compound, space group, case, functional, specific surface energy [J m⁻²]
LuZnGaO4, "P21/c, monoclinic", (100) surface, r²SCAN, 0.66
SnTe, "P63/mmc, hexagonal", (10-13) surface, r2SCAN+rVV10, 0.35
ScMo2N3, "R32, rhombohedral", (01-12) surface, r²SCAN, 2.64
LaEuN3, "Cmcm, orthorhombic", (010) surface, r²SCAN, 0.79
Sr2Pd2Au15, "R-3m, rhombohedral", (0001) surface, r²SCAN, 0.97
ordered Ga0.2Al0.8N, "P21, monoclinic", (10-3) surface, r2SCAN+rVV10, 2.50
AlSiAs4Te3, "P-3, trigonal", (01-13) surface, r2SCAN+rVV10, 0.39
SnTe2, "Pa-3, cubic", (211) surface, r²SCAN, 0.15
TaCoSi, "Pnma, orthorhombic", "(101) surface, nonmagnetic calculation", GGA-PBEsol, 3.16
AlGeTe, R-3m, (0001) surface, r2SCAN+rVV10, 0.12
LaAg4Sc3S8, "P3m1, trigonal", (10-10) surface, r²SCAN, 0.55
TaNb2B4, "Immm, orthorhombic", (121) surface, r²SCAN, 2.76